DFT results

gamma TiAl by PBEsol + Boltzmann transport (remark: the same calculation in r2SCAN missed its lab check) => ρa(373 K), phonon-limited 20.9 μΩ cm, phonon-limited electrical resistivity along c at 373 K 37.5 μΩ cm, average electrical resistivity over crystal directions at 373 K, phonon scattering only 24.5 μΩ cm
HfSiO4 (I4_1/amd), pair made of a N substitutional on O and a H interstitial defect, charge -1, spin 1/2, about C1 symmetry, nucleus: O with 1 Si at 1.60 Å and 2 Hf at 2.18 to 2.22 Å, 2.18 Å from the atom with the most spin by DD-PBE0 on HSE06 geometries (remark: this charge is never the stable one) => ¹⁷O isotropic hyperfine coupling constant 7.32 MHz, anisotropic ¹⁷O hyperfine coupling constant b (A∥ = a + 2b) -1.87 MHz, N↑ − N↓ in the atom's Voronoi cell 0.045 electrons
Ni2Si (Pnma), interstitial P by r2SCAN meta-GGA (remark: not checked against measurements; a host atom left its site as it relaxed) => defect formation energy relative to the lowest-energy P site at the Ni-rich limit where a native defect becomes spontaneous 4.90 eV, defect formation energy relative to the lowest-energy P site at the Si-rich limit where a native defect becomes spontaneous 2.66 eV, formation energy relative to the most stable P site, at the midpoint of the chemical potential range 3.78 eV
C (Fd-3m), Ge on C's site next to O on C's site, charge 0, atom: C with 3 C at 1.48 to 1.57 Å and 1 Ge at 2.27 Å, 2.2 Å from the defect by HSE06 ΔSCF on r²SCAN geometries (remark: such values missed their lab check) => C 1s core-level binding energy shift from the defect-free crystal -2.62 eV
the aqueous cleavage of the Si-C bond of Si(CH2SiH3)2(OH)-CH2SiH3 (a cluster model of SiC or SiCO) by HF, 3 further explicit waters, etchant at 1 mol/L, dissociative path by ωB97M-V/SMD//B3LYP-D4 (remark: this method missed its lab check) => overall free-energy barrier ΔG‡ (25 °C, largest climb from the reactants or any earlier minimum) 149.3 kJ/mol, log10 k (Eyring, per bond, k in s⁻¹, 25 °C, 1 M etchant) -13.4, log10 of the dilute-limit bimolecular TST rate constant per bond in M⁻¹ s⁻¹ at 25 °C -13.4
P6₃mc phase of GaN with 1.39% of its gallium atoms replaced by cadmium (6.1×10²⁰ cm⁻³), without spin-orbit coupling, periodic arrangement of neutral dopant atoms, undoped bulk r2SCAN cell dimensions by r2SCAN meta-GGA (remark: not checked against measurements; its carriers are neither clearly free nor bound) => conduction-band shift ΔEc relative to the undoped crystal, aligned at the host cores 0.022 eV, remaining spectral weight at the bottom of the conduction band 100 %, Cd-projected weight of the conduction-band edge 0.7 %, CBM spin splitting (minority − majority) 0.006 eV
NiAl (Pm-3m), C interstitial defect, most stable site, C taken from diamond by r²SCAN+rVV10 on rescaled r²SCAN geometries (remark: not checked against measurements) => dissolution energy neglecting zero-point vibrations 3.15 eV
the aqueous conversion of [MnF(H2O)5]⁺ (octahedral, sextet) to [MnF(H2O)4]⁺ (trigonal bipyramidal, sextet), balanced by liquid water by r²SCAN-D4/SMD//B3LYP-D4 with no outer waters (remark: not checked against measurements) => standard free energy change ΔG° at 25 °C 10.5 kJ/mol